1. GaSb (F-43m), under a constant hydrostatic tension of 2 GPa, in tension along [100], other stresses relaxed, stress and strain counted from the hydrostatic state: HSE06 on r²SCAN geometries (remark: not checked against measurements; a rough estimate, from a coarse k-mesh) ideal tensile strength (estimated at r2SCAN's peak strain) 12.2 GPa
2. Ru (P63/mmc), ordered alloy with Al on 1 of 16 Ru sites, neutral Ru15Al cell of symmetry P-6m2, in tension along [0001], other stresses relaxed: DFT (r2SCAN) (remark: not checked against measurements; run without spin, though a magnetic state lies lower at the highest stress; earlier instabilities weren't tested; the pure host has one before its peak) ideal tensile strength (first peak of the true stress) 33.9 GPa, engineering tensile strain at the peak stress 12.5 %, change in the ideal tensile strength from the pure host's -25.4 %
3. indium(III) phosphide (F-43m), ordered Ge-for-In substitution (1 per 8 In sites), charge-neutral In7GeP8 cell with F-43m symmetry, under [111] uniaxial tensile stress, remaining stresses zero: DFT (r2SCAN) (remark: not checked against measurements; earlier instabilities weren't tested) ideal tensile strength (first peak of the true stress) 11.6 GPa, engineering tensile strain at the peak stress 17.5 %, change in the ideal tensile strength from the pure host's -8.1 %